DFT results

formula; symmetry; theory; result
AgTeBr4; Cccm; r2SCAN+rVV10; "L* 70; a* 5; color parameter b* 14; CIELAB chroma C* 15"
Na2Co5Mo4O16Cl4; P-1; r2SCAN+U; "shortest Mo–O bond length 1.72 Å; shortest Co–O bond length 2.02 Å; shortest Na–O bond length 2.36 Å; shortest Co–Cl bond length 2.43 Å"
Mg-Pd compound Mg4Pd3; R-3, rhombohedral; r2SCAN; second-order elastic constant C15 17.3 GPa
Mn-Pd-Ag compound Mn3Pd12Ag; P4/mmm, tetragonal; r2SCAN; largest sphere-integrated spin magnetic moment 4.20 Bohr magnetons
Sc2TiZnC (scandium titanium zinc carbide); P4/mmm, tetragonal; r2SCAN; absorptive part ε_2 of the interband dielectric function averaged from 800 to 2500 nm 21
MgCdSe2; Pmn21; r2SCAN; r2SCAN band gap without spin-orbit coupling 1.54 eV
Tl3AgS2 (thallium silver sulfide); C2/m, monoclinic; r2SCAN+rVV10; "m* of holes at 19° from the c-axis 0.33 m_e; m*_h,b 1.6 m_e; hole effective mass at 19° from the a* axis 2.0 m_e"
PdSnSe3 (palladium tin selenide); C2/m, monoclinic; r2SCAN+rVV10; electron effective mass m* 0.35 m_e
C12H22N6O10; P-1, triclinic; r2SCAN+rVV10; "C 2p electron count per atom (filled states) 2.6; carbon 2p band centre (filled states only, valence band top at zero) -5.71 eV; H 1s electron count per atom (filled states) 0.6; hydrogen 1s band centre (filled states only, valence band top at zero) -6.23 eV; O 2p electron count per atom (filled states) 4.5; oxygen 2p band centre (filled states only, valence band top at zero) -3.73 eV"
KC3O5N4H; P-1; r2SCAN; "energy above the hull (EAH) 711 meV per atom; cohesive energy 4.53 eV atom⁻¹; mass per unit volume 2.04 g/cm3"
Co2AlSi (cobalt aluminum silicide); P4/mmm, tetragonal; r2SCAN; "Co 3d projected DOS at the Fermi level (states/eV per Co atom) 0.28; Al 3p projected DOS at the Fermi level (states/eV per Al atom) 0.12; Si 3p projected DOS at the Fermi level (states/eV per Si atom) 0.14"
Heusler InAg2Dy; -; r2SCAN; "Dy 5d electron count per atom (filled states) 2.4; band center ε_5d − E_F of occupied Dy states -2.37 eV; Ag 4d electron count per atom (filled states) 9.7; band center ε_4d − E_F of occupied Ag states -5.24 eV; In 5s electron count per atom (filled states) 1.2; band center ε_5s − E_F of occupied In states -6.01 eV"
ScZr2AuN; P4/mmm; r2SCAN; "Sc 3d electron count per atom (filled states) 1.8; band center ε_3d − E_F of occupied Sc states -2.23 eV; Zr 4d electron count per atom (filled states) 2.9; band center ε_4d − E_F of occupied Zr states -2.36 eV; Au 5d electron count per atom (filled states) 9.5; band center ε_5d − E_F of occupied Au states -4.84 eV"
ordered Cd0.75Zn0.25Br2; R-3m, rhombohedral; r2SCAN+rVV10; computed bandgap 3.47 eV
ordered Zr0.75Ti0.25As0.5P0.5; P3m1, trigonal; r2SCAN; "EFG tensor eigenvalue V_zz for Ti -1.82 ×10²¹ V/m²; Ti-site field-gradient asymmetry parameter 0.00; magnitude of the Ti quadrupole coupling constant 10.8 MHz; highest zero-field quadrupole resonance frequency of the Ti nuclei 2.32 MHz"
Ca-Au-In compound Ca3Au8In; R3m, rhombohedral; r2SCAN; "L* 80; a* 6; color parameter b* 3; CIELAB chroma C* 6"